Relaxed structures from a DFT study of an O vacancy near the interface of HfO2 on GaN(0001)

They can include metastable forms and reference structures, such as a clean host or a free molecule. Learned potentials proposed many of the starting structures, and made any amorphous part.

A periodic cell (Ga75H4Hf36N75O72), relaxed in HSE06:
262
Lattice="11.4785 0 0 -0.4415 11.47 0 0.3635 -0.1144 23.3649" pbc="T T T"
N 6.718 0.454 0.075
N 8.965 2.639 0.149
N 5.765 3.457 0.107
N 2.563 4.059 0.103
N 10.25 7.897 0.081
N 0.993 10.284 0.086
N 0.595 1.705 0.22
N 10.981 4.748 0.192
N 4.84 6.447 0.184
N 1.811 7.064 0.246
N 6.979 8.669 0.215
N 4.133 9.384 0.191
N 7.998 5.671 0.293
N 9.337 10.976 0.286
N 3.663 1.04 0.364
Ga 0.524 8.47 0.73
Ga 8.813 9.116 0.671
Ga 8.483 0.881 0.802
Ga 7.545 3.828 0.811
Ga 4.363 4.631 0.759
Ga 9.826 6.139 0.828
Ga 5.82 10.108 0.834
Ga 2.791 10.652 0.769
Ga 0.115 0.004 0.924
Ga 5.396 1.685 0.854
Ga 2.256 2.269 0.933
Ga 10.739 2.962 0.89
Ga 1.233 5.283 0.872
Ga 6.62 6.9 0.961
Ga 3.538 7.679 0.953
N 4.422 4.627 2.748
N 0.489 8.448 2.718
N 8.865 9.189 2.694
N 0.053 -0.001 2.839
N 8.452 0.806 2.755
N 5.369 1.593 2.792
N 10.66 3.052 2.837
N 7.558 3.862 2.773
N 1.338 5.361 2.808
N 9.76 6.15 2.785
N 5.799 10.027 2.788
N 2.71 10.722 2.753
N 2.265 2.317 2.855
N 6.647 6.905 2.861
N 3.555 7.683 2.862
Ga 6.695 0.321 3.426
Ga 3.603 1.031 3.412
Ga 8.88 2.578 3.425
Ga 5.779 3.383 3.406
Ga 2.681 4.112 3.441
Ga 11.058 4.853 3.441
Ga 8.004 5.637 3.439
Ga 4.871 6.389 3.443
Ga 1.768 7.159 3.419
Ga 10.194 7.948 3.377
Ga 7.117 8.724 3.397
Ga 4.037 9.481 3.421
Ga 0.955 10.2 3.418
Ga 9.303 10.959 3.394
Ga 0.492 1.788 3.467
N 10.186 7.941 5.346
N 6.679 0.295 5.368
N 3.582 1.041 5.361
N 0.474 1.805 5.401
N 8.869 2.576 5.378
N 5.782 3.362 5.359
N 2.677 4.116 5.386
N 11.061 4.867 5.387
N 7.988 5.644 5.387
N 4.883 6.408 5.382
N 1.78 7.161 5.375
N 7.107 8.711 5.356
N 4.022 9.464 5.369
N 0.927 10.214 5.372
N 9.301 10.981 5.353
Ga 11.505 0.017 6.002
Ga 8.44 0.792 6.02
Ga 5.35 1.565 5.974
Ga 2.245 2.314 5.988
Ga 10.63 3.087 6.032
Ga 7.554 3.854 6.01
Ga 4.449 4.624 5.992
Ga 1.339 5.38 6.025
Ga 9.759 6.16 6.012
Ga 6.654 6.932 5.992
Ga 3.55 7.684 5.992
Ga 0.461 8.437 6.011
Ga 8.867 9.208 6.014
Ga 5.785 9.981 5.999
Ga 2.693 10.728 5.997
N 5.349 1.555 7.914
N 2.234 2.315 7.926
N 4.448 4.628 7.928
N 6.638 6.945 7.946
N 3.537 7.684 7.949
N 5.768 9.982 7.949
N 2.683 10.726 7.943
N 11.493 0.029 7.95
N 8.434 0.787 7.973
N 10.629 3.088 7.982
N 7.561 3.856 7.965
N 1.327 5.373 7.985
N 9.756 6.157 7.963
N 0.45 8.434 7.965
N 8.861 9.214 7.971
Ga 3.578 1.054 8.522
Ga 5.77 3.34 8.523
Ga 2.683 4.095 8.529
Ga 7.979 5.675 8.544
Ga 6.663 0.287 8.59
Ga 0.47 1.808 8.61
Ga 8.886 2.559 8.633
Ga 4.868 6.416 8.558
Ga 1.776 7.164 8.588
Ga 10.162 7.933 8.636
Ga 7.094 8.73 8.611
Ga 4.013 9.459 8.586
Ga 0.9 10.231 8.552
Ga 9.308 10.987 8.645
Ga 11.03 4.856 8.671
N 3.595 1.058 10.447
N 6.659 0.289 10.543
N 5.764 3.348 10.455
N 2.705 4.079 10.469
N 7.958 5.706 10.48
N 4.837 6.42 10.514
N 0.9 10.225 10.486
N 0.5 1.793 10.552
N 8.862 2.556 10.6
N 1.756 7.145 10.564
N 10.147 7.942 10.594
N 7.075 8.758 10.563
N 4.004 9.457 10.553
N 9.313 11.002 10.615
N 11.011 4.852 10.651
Ga 7.537 3.898 10.941
Ga 2.667 10.76 11.038
Ga 5.337 1.577 11.125
Ga 2.272 2.296 11.06
Ga 4.459 4.613 11.067
Ga 1.348 5.3 11.06
Ga 6.624 6.968 11.071
Ga 0.435 8.475 11.101
Ga 11.537 0.021 11.21
Ga 8.405 0.769 11.214
Ga 3.513 7.686 11.169
Ga 5.749 10.023 11.233
Ga 9.685 6.165 11.279
Ga 8.84 9.221 11.327
Ga 10.639 3.023 11.52
O 7.436 4.092 12.778
O 2.541 10.992 12.841
O 5.258 1.523 12.938
O 1.762 5.194 12.9
O 6.313 7.005 12.907
H 8.781 9.317 12.884
O 2.38 2.386 12.986
O 4.547 4.51 12.961
O 0.632 8.577 12.974
O 0.292 0.006 13.092
O 9.388 6.294 13.094
O 3.351 7.794 13.073
O 5.655 10.068 13.128
O 8.166 0.738 13.172
Hf 1.489 6.991 13.886
Hf 0.464 1.795 14.025
Hf 8.012 2.626 14.005
Hf 6.24 5.245 14.028
Hf 3.918 0.778 14.148
Hf 2.97 4.002 14.08
Hf 5.159 8.28 14.071
Hf 1.26 10.144 14.302
Hf 7.016 11.023 14.759
O 9.278 3.835 14.938
O 11.47 5.916 14.913
O 4.875 6.396 14.869
O 6.943 8.923 14.93
O 1.887 0.752 15.031
O 6.374 3.414 14.99
Hf 9.437 6.003 14.991
O 1.335 3.281 15.242
O 3.125 10.412 15.16
O 2.524 5.724 15.302
O 10.519 1.621 15.401
O 1.469 8.208 15.442
O 5.591 0.397 15.463
O 3.911 2.507 15.469
O 7.44 5.957 15.521
O 7.845 1.499 15.741
O -0.107 10.082 15.752
O 8.675 10.594 15.88
O 4.446 8.494 16.076
O 9.656 7.766 16.162
Hf 0.878 4.909 16.456
Hf 5.919 2.18 16.649
Hf 3.821 6.691 16.576
Hf 10.793 0.047 16.711
Hf 7.944 8.776 16.653
Hf 9.325 2.918 16.838
Hf 4.276 10.437 16.849
O 6.353 10.168 17.02
Hf 2.537 2.145 17.108
O 9.27 5.077 17.106
O 5.095 5.252 17.119
Hf 0.09 8.462 17.093
O 2.546 4.303 17.39
O 0.845 1.183 17.547
O 7.414 3.28 17.499
O 11.236 3.659 17.559
Hf 7.152 5.346 17.629
O 3.502 0.439 17.724
O 0.306 6.407 17.652
O 7.081 7.4 17.914
O 1.799 8.871 17.98
O 9.828 1.325 18.06
O 6.011 0.727 18.222
O 4.439 2.717 18.152
O 10.639 10.042 18.153
O 3.444 6.658 18.6
O 8.222 9.519 18.682
O 4.486 9.65 18.727
Hf 3.985 4.654 18.858
Hf 10.284 5.486 18.881
Hf 6.413 10.474 19.116
Hf 11.496 2.196 19.198
O 2.063 2.673 19.298
O 5.972 4.788 19.314
O 8.323 5.67 19.291
O 10.152 7.531 19.271
Hf 4.375 1.032 19.635
Hf 2.904 8.651 19.552
O 10.033 3.594 19.672
Hf 7.974 7.601 19.826
Hf 9.713 10.387 19.928
O 11.463 0.49 20.313
O 8.399 0.099 20.38
O 6.445 8.879 20.447
O 2.555 10.481 20.369
O 5.777 -0.044 20.674
O 5.6 2.4 20.701
O 1.597 5.007 20.74
O 1.458 7.632 20.809
O 4.056 4.62 20.985
O 4.05 7.655 21.047
O 11.35 9.704 21.027
O 10.256 5.759 21.131
O 9.087 8.782 21.127
O 2.972 1.366 21.242
Hf 6.215 4.354 21.221
O 11.666 2.813 21.285
O 7.958 3.283 21.317
O 6.89 6.449 21.325
Hf 10.907 7.726 21.268
Hf 7.147 1.249 21.454
Hf 2.119 3.227 21.463
Hf 1.147 11.197 21.487
Hf 10 3.84 21.717
Hf 2.735 6.301 21.674
Hf 5.754 8.008 22.081
H 9.749 10.917 22.639
H 3.962 1.018 22.713
H 8.241 5.788 22.669

A periodic cell (Ga75H4Hf36N75O72, charge -1, net moment 1 μB), relaxed in HSE06:
262
Lattice="11.4785 0 0 -0.4415 11.47 0 0.3635 -0.1144 23.3649" pbc="T T T"
N 6.721 0.416 0.088
N 8.95 2.596 0.091
N 5.78 3.368 0.088
N 2.571 3.971 0.115
N 4.893 6.381 0.124
N 1.838 7.021 0.146
N 10.248 7.868 0.1
N 0.992 10.248 0.117
N 0.572 1.585 0.197
N 10.977 4.717 0.162
N 6.997 8.63 0.21
N 4.165 9.34 0.219
N 8.008 5.632 0.278
N 9.331 10.921 0.334
N 3.667 0.974 0.365
Ga 4.376 4.563 0.721
Ga 0.554 8.423 0.703
Ga 8.817 9.072 0.729
Ga 8.485 0.839 0.792
Ga 10.733 2.905 0.828
Ga 7.547 3.782 0.785
Ga 1.265 5.255 0.803
Ga 9.835 6.104 0.831
Ga 5.839 10.071 0.847
Ga 2.795 10.591 0.767
Ga 5.392 1.619 0.877
Ga 2.249 2.198 0.901
Ga 6.63 6.855 0.948
Ga 3.556 7.602 0.894
Ga -0.334 11.381 0.993
N 4.448 4.569 2.724
N 0.516 8.386 2.709
N 8.885 9.13 2.729
N 8.472 0.758 2.757
N 5.383 1.535 2.809
N 2.273 2.253 2.835
N 10.681 2.997 2.794
N 7.579 3.81 2.758
N 1.361 5.311 2.765
N 9.78 6.096 2.784
N 3.581 7.615 2.822
N 5.829 9.972 2.801
N 2.733 10.662 2.761
N 6.668 6.85 2.853
N -0.372 11.409 2.888
Ga 6.717 0.269 3.437
Ga 3.613 0.974 3.413
Ga 8.906 2.53 3.417
Ga 5.802 3.331 3.403
Ga 2.701 4.054 3.411
Ga 11.089 4.796 3.418
Ga 8.024 5.581 3.437
Ga 4.891 6.328 3.434
Ga 1.799 7.098 3.404
Ga 10.228 7.888 3.388
Ga 7.134 8.66 3.415
Ga 4.06 9.413 3.408
Ga 0.985 10.133 3.429
Ga 9.312 10.908 3.419
Ga 0.509 1.743 3.468
N 6.712 0.237 5.378
N 3.61 0.986 5.362
N 0.505 1.757 5.403
N 8.907 2.523 5.375
N 5.815 3.306 5.358
N 2.712 4.06 5.368
N 11.098 4.811 5.376
N 8.02 5.584 5.387
N 4.916 6.347 5.379
N 1.818 7.103 5.367
N 10.222 7.878 5.356
N 7.137 8.642 5.369
N 4.053 9.4 5.365
N 0.961 10.154 5.381
N 9.329 10.924 5.372
Ga 8.473 0.741 6.032
Ga 5.379 1.508 5.979
Ga 2.28 2.263 5.994
Ga 10.666 3.036 6.045
Ga 7.588 3.795 6.016
Ga 4.481 4.565 6.002
Ga 1.378 5.322 6.023
Ga 9.79 6.095 6.023
Ga 6.686 6.863 6.011
Ga 3.586 7.621 6.003
Ga 0.501 8.375 6.019
Ga 8.899 9.144 6.023
Ga 5.817 9.917 6.004
Ga 2.73 10.673 6.002
Ga 11.101 11.434 6.004
N 11.544 -0.019 7.949
N 5.391 1.492 7.915
N 2.283 2.265 7.931
N 4.498 4.563 7.943
N 2.727 10.678 7.946
N 8.482 0.733 7.984
N 10.681 3.04 7.999
N 7.607 3.786 7.967
N 1.379 5.321 7.986
N 9.788 6.09 7.981
N 6.683 6.868 7.968
N 3.583 7.621 7.962
N 0.496 8.378 7.972
N 8.899 9.148 7.976
N 5.813 9.91 7.95
Ga 5.825 3.268 8.547
Ga 6.703 0.218 8.589
Ga 3.623 1.006 8.552
Ga 0.529 1.758 8.63
Ga 2.73 4.039 8.559
Ga 8.012 5.589 8.589
Ga 4.912 6.35 8.596
Ga 1.82 7.109 8.612
Ga 10.205 7.873 8.642
Ga 7.134 8.656 8.632
Ga 4.051 9.406 8.592
Ga 0.947 10.181 8.561
Ga 9.363 10.922 8.636
Ga 8.937 2.508 8.654
Ga 11.092 4.813 8.689
N 6.715 0.199 10.529
N 3.657 1.018 10.473
N 5.833 3.253 10.471
N 2.766 4.034 10.491
N 7.984 5.59 10.534
N 4.039 9.414 10.544
N 0.949 10.187 10.49
N 0.58 1.751 10.572
N 8.944 2.492 10.624
N 4.886 6.353 10.56
N 1.803 7.11 10.59
N 10.197 7.883 10.593
N 7.122 8.672 10.582
N 9.387 10.922 10.593
N 11.097 4.836 10.673
Ga 7.579 3.78 11.06
Ga 4.528 4.521 11.107
Ga 1.447 5.261 11.138
Ga 6.677 6.889 11.141
Ga 0.476 8.446 11.115
Ga 2.715 10.722 11.067
Ga 11.589 -0.015 11.225
Ga 8.468 0.678 11.154
Ga 5.413 1.488 11.172
Ga 2.36 2.269 11.169
Ga 3.567 7.652 11.181
Ga 9.723 6.112 11.278
Ga 8.889 9.155 11.332
Ga 5.782 9.938 11.254
Ga 10.764 3.014 11.5
O 2.516 11.028 12.85
O 7.517 3.713 12.934
O 4.788 4.227 12.937
O 2.065 5.301 12.939
H 8.854 9.248 12.887
O 5.42 1.252 12.978
O 9.278 6.295 13.045
O 6.404 6.898 12.983
O 0.639 8.645 12.99
O 0.331 0.089 13.102
O 8.306 0.575 13.078
O 2.62 2.398 13.059
O 3.395 7.886 13.066
O 5.653 9.915 13.117
Hf 0.599 1.973 13.898
Hf 8.807 2.44 13.855
Hf 1.546 7.073 13.889
Hf 3.904 0.858 14.14
Hf 6.387 5.097 14.069
Hf 5.133 8.034 14.176
Hf 3.289 4.314 14.294
Hf 1.223 10.252 14.314
O 4.679 6.051 14.604
Hf 6.848 11.084 14.576
O 11.444 6.031 14.688
O 9.161 4.085 14.952
Hf 9.43 6.201 14.969
O 6.8 9.011 14.989
O 1.873 0.852 15.092
O 1.431 3.429 15.152
O 3.067 10.494 15.173
O 10.422 1.826 15.308
O 2.403 5.908 15.425
O 7.736 1.742 15.474
O 3.982 2.536 15.462
O 7.442 6.241 15.533
O 1.458 8.299 15.48
O 5.571 0.393 15.552
O 6.012 4.094 15.773
O 11.32 10.171 15.778
O 8.521 10.759 15.855
O 4.272 8.397 16.106
O 9.678 7.961 16.205
Hf 0.679 4.959 16.308
Hf 10.719 0.202 16.634
Hf 6.011 2.23 16.677
Hf 7.848 8.91 16.656
Hf 9.372 3.141 16.825
O 9.928 5.286 16.852
Hf 4.183 10.403 16.851
Hf 2.519 2.203 16.99
Hf 2.971 7.134 16.986
Hf -0.01 8.595 17.139
O 6.217 10.16 17.16
O 2.411 4.32 17.336
O 4.644 5.87 17.311
Hf 6.681 5.462 17.397
O 0.833 1.231 17.521
O 7.554 3.462 17.538
O 0.704 6.602 17.497
O 11.336 3.631 17.6
O 3.529 0.518 17.712
O 6.944 7.5 17.863
O 2.044 8.895 17.866
O 9.804 1.457 17.998
O 4.411 2.819 18.099
O 10.615 10.203 18.16
O 6.107 0.926 18.344
O 8.188 9.589 18.675
Hf 3.812 4.725 18.777
Hf 10.343 5.61 18.842
O 8.378 5.775 18.849
O 4.4 9.863 18.855
O 3.045 6.708 19.062
O 10.38 7.637 19.123
Hf 11.518 2.274 19.177
O 5.855 4.83 19.225
Hf 6.367 10.572 19.171
O 2.099 2.77 19.339
Hf 4.341 1.156 19.6
O 10.085 3.73 19.665
Hf 7.913 7.595 19.697
Hf 2.843 8.912 19.712
Hf 9.647 10.482 19.935
O 11.412 0.56 20.277
O 8.363 0.176 20.431
O 6.428 8.908 20.426
O 2.321 10.68 20.381
O 5.718 0.07 20.74
O 5.553 2.506 20.692
O 1.335 5.117 20.817
O 1.339 7.884 20.849
O 3.894 4.704 20.936
O 9.029 8.75 20.995
Hf 6.158 4.411 21.127
O 10.05 5.901 21.086
O 3.997 7.916 21.126
O 6.878 6.461 21.171
O 11.147 9.87 21.244
O 2.952 1.47 21.312
O 11.665 2.825 21.302
O 7.932 3.415 21.28
Hf 10.824 7.827 21.292
Hf 2.125 3.334 21.428
Hf 2.63 6.432 21.434
Hf 7.097 1.345 21.501
Hf 1.432 -0.057 21.609
Hf 10.003 3.928 21.685
Hf 5.778 8.018 22.058
H 3.977 0.965 22.714
H 8.272 5.75 22.652
H 9.799 10.798 22.69

A periodic cell (Ga75H4Hf36N75O72, charge -1, net moment 1 μB), relaxed in HSE06:
262
Lattice="11.4785 0 0 -0.4415 11.47 0 0.3635 -0.1144 23.3649" pbc="T T T"
N 6.72 0.458 0.064
N 8.968 2.638 0.136
N 5.765 3.46 0.093
N 2.561 4.061 0.092
N 10.253 7.897 0.07
N 0.994 10.287 0.075
N 0.601 1.705 0.2
N 10.98 4.747 0.179
N 4.84 6.448 0.171
N 1.811 7.062 0.237
N 6.981 8.669 0.204
N 4.135 9.384 0.179
N 8.001 5.67 0.282
N 9.338 10.977 0.277
N 3.666 1.04 0.356
Ga 0.527 8.471 0.727
Ga 8.815 9.117 0.67
Ga 8.484 0.881 0.798
Ga 5.399 1.687 0.85
Ga 7.546 3.828 0.807
Ga 4.363 4.632 0.756
Ga 9.827 6.14 0.824
Ga 5.822 10.11 0.829
Ga 2.793 10.652 0.765
Ga 0.116 0.007 0.918
Ga 2.259 2.268 0.93
Ga 10.741 2.961 0.884
Ga 1.231 5.283 0.868
Ga 6.624 6.899 0.957
Ga 3.536 7.68 0.951
N 8.452 0.807 2.749
N 4.422 4.628 2.74
N 0.489 8.449 2.712
N 8.866 9.19 2.688
N 2.71 10.723 2.747
N 0.054 0.002 2.831
N 5.369 1.594 2.786
N 2.265 2.318 2.849
N 10.661 3.052 2.829
N 7.558 3.863 2.766
N 1.337 5.361 2.803
N 9.76 6.15 2.778
N 5.799 10.028 2.781
N 6.648 6.906 2.857
N 3.555 7.683 2.857
Ga 6.695 0.322 3.424
Ga 3.603 1.032 3.411
Ga 8.88 2.579 3.424
Ga 5.78 3.384 3.405
Ga 2.681 4.113 3.44
Ga 11.057 4.853 3.44
Ga 8.004 5.638 3.438
Ga 4.871 6.39 3.443
Ga 1.768 7.16 3.418
Ga 10.195 7.949 3.377
Ga 7.117 8.725 3.397
Ga 4.037 9.482 3.42
Ga 0.955 10.201 3.417
Ga 9.303 10.959 3.393
Ga 0.493 1.789 3.467
N 10.186 7.94 5.346
N 6.68 0.294 5.367
N 3.582 1.041 5.361
N 0.474 1.805 5.401
N 8.869 2.575 5.378
N 5.783 3.362 5.358
N 2.677 4.115 5.386
N 11.062 4.866 5.387
N 7.989 5.643 5.387
N 4.884 6.407 5.382
N 1.78 7.161 5.375
N 7.107 8.711 5.356
N 4.022 9.464 5.369
N 0.927 10.215 5.372
N 9.303 10.981 5.352
Ga 11.506 0.017 6.004
Ga 8.44 0.791 6.02
Ga 5.35 1.565 5.975
Ga 2.245 2.314 5.99
Ga 10.63 3.086 6.034
Ga 7.555 3.854 6.011
Ga 4.449 4.624 5.992
Ga 1.339 5.38 6.027
Ga 9.759 6.16 6.014
Ga 6.655 6.932 5.993
Ga 3.55 7.684 5.994
Ga 0.461 8.437 6.012
Ga 8.867 9.208 6.015
Ga 5.785 9.98 6
Ga 2.692 10.728 5.998
N 5.348 1.556 7.918
N 2.232 2.315 7.932
N 4.446 4.628 7.932
N 2.681 10.726 7.948
N 11.493 0.031 7.955
N 8.433 0.787 7.978
N 10.628 3.088 7.986
N 7.56 3.856 7.969
N 1.325 5.374 7.991
N 9.756 6.157 7.968
N 6.638 6.946 7.951
N 3.536 7.685 7.954
N 0.449 8.435 7.97
N 8.861 9.215 7.975
N 5.767 9.982 7.953
Ga 3.577 1.054 8.524
Ga 5.77 3.341 8.524
Ga 2.682 4.096 8.532
Ga 7.979 5.676 8.547
Ga 6.662 0.287 8.592
Ga 0.468 1.808 8.614
Ga 8.886 2.559 8.634
Ga 4.867 6.417 8.559
Ga 1.775 7.164 8.592
Ga 10.16 7.934 8.639
Ga 7.094 8.731 8.614
Ga 4.012 9.459 8.589
Ga 0.899 10.23 8.555
Ga 9.308 10.987 8.647
Ga 11.029 4.856 8.675
N 6.658 0.289 10.549
N 3.594 1.057 10.452
N 5.763 3.347 10.459
N 2.704 4.078 10.476
N 7.959 5.705 10.486
N 4.837 6.42 10.52
N 0.898 10.225 10.493
N 0.499 1.792 10.56
N 8.862 2.554 10.605
N 1.754 7.144 10.574
N 10.146 7.941 10.601
N 7.076 8.759 10.57
N 4.004 9.457 10.561
N 9.313 11.001 10.621
N 11.009 4.848 10.662
Ga 7.537 3.897 10.941
Ga 2.666 10.76 11.04
Ga 5.336 1.577 11.127
Ga 2.272 2.296 11.062
Ga 4.459 4.613 11.068
Ga 1.346 5.299 11.065
Ga 6.623 6.968 11.072
Ga 0.433 8.474 11.105
Ga 11.536 0.02 11.214
Ga 8.404 0.768 11.215
Ga 3.513 7.686 11.172
Ga 5.748 10.023 11.237
Ga 9.685 6.165 11.283
Ga 8.84 9.221 11.331
Ga 10.635 3.021 11.526
O 7.439 4.089 12.782
O 2.539 10.992 12.847
O 5.254 1.523 12.942
O 1.764 5.19 12.908
O 6.315 7.004 12.912
H 8.787 9.317 12.891
O 2.382 2.383 12.993
O 4.549 4.508 12.968
O 0.631 8.581 12.982
O 0.291 0.005 13.1
O 9.381 6.293 13.101
O 3.35 7.793 13.082
O 5.655 10.072 13.139
O 8.166 0.734 13.179
Hf 1.49 6.992 13.886
Hf 0.462 1.796 14.025
Hf 8.021 2.623 14.005
Hf 6.243 5.242 14.028
Hf 3.914 0.779 14.149
Hf 2.972 4.001 14.083
Hf 5.161 8.277 14.072
Hf 1.259 10.144 14.306
Hf 7.012 11.021 14.759
O 9.279 3.836 14.944
O 11.47 5.914 14.914
O 4.879 6.395 14.873
O 6.945 8.917 14.932
O 1.883 0.752 15.036
O 6.378 3.412 14.991
Hf 9.436 6.001 14.996
O 1.336 3.277 15.249
O 3.12 10.413 15.168
O 2.524 5.723 15.305
O 10.515 1.622 15.402
O 1.468 8.203 15.448
O 5.589 0.398 15.464
O 3.912 2.507 15.475
O 7.439 5.954 15.526
O 7.844 1.499 15.744
O -0.11 10.077 15.755
O 8.675 10.592 15.88
O 4.446 8.495 16.078
O 9.655 7.764 16.165
Hf 0.879 4.908 16.456
Hf 5.916 2.182 16.647
Hf 3.821 6.692 16.575
Hf 10.791 0.046 16.708
Hf 7.944 8.775 16.654
Hf 9.323 2.918 16.841
Hf 4.277 10.44 16.851
O 6.354 10.168 17.019
Hf 2.532 2.144 17.114
O 9.269 5.076 17.108
O 5.094 5.251 17.119
Hf 0.087 8.46 17.101
O 2.545 4.305 17.394
O 0.84 1.178 17.545
O 7.412 3.28 17.502
O 11.236 3.657 17.556
Hf 7.15 5.346 17.632
O 3.499 0.439 17.727
O 0.308 6.405 17.654
O 7.08 7.4 17.914
O 1.794 8.872 17.987
O 9.824 1.322 18.059
O 6.008 0.725 18.216
O 4.439 2.718 18.154
O 10.637 10.045 18.153
O 3.447 6.661 18.598
O 8.222 9.52 18.681
O 4.485 9.65 18.726
Hf 3.986 4.657 18.861
Hf 10.286 5.487 18.882
Hf 6.412 10.474 19.117
Hf 11.492 2.195 19.197
O 2.057 2.664 19.288
O 5.972 4.792 19.315
O 8.325 5.673 19.29
O 10.155 7.535 19.261
Hf 4.377 1.036 19.636
Hf 2.903 8.652 19.558
O 10.028 3.593 19.666
Hf 7.973 7.602 19.827
Hf 9.712 10.387 19.927
O 11.456 0.492 20.315
O 8.397 0.099 20.374
O 6.444 8.878 20.443
O 2.56 10.482 20.373
O 5.778 -0.041 20.671
O 5.601 2.402 20.696
O 1.611 5.001 20.724
O 1.46 7.626 20.805
O 4.062 4.619 20.983
O 4.05 7.654 21.042
O 11.357 9.702 21.014
O 10.265 5.761 21.118
O 9.091 8.782 21.121
O 2.972 1.37 21.235
Hf 6.216 4.36 21.228
O 11.663 2.818 21.276
O 7.958 3.288 21.307
O 6.894 6.451 21.318
Hf 10.913 7.727 21.267
Hf 7.15 1.255 21.452
Hf 2.115 3.225 21.47
Hf 1.146 11.199 21.488
Hf 9.998 3.843 21.717
Hf 2.742 6.294 21.672
Hf 5.752 8.011 22.085
H 9.748 10.921 22.63
H 3.966 1.018 22.706
H 8.242 5.79 22.659
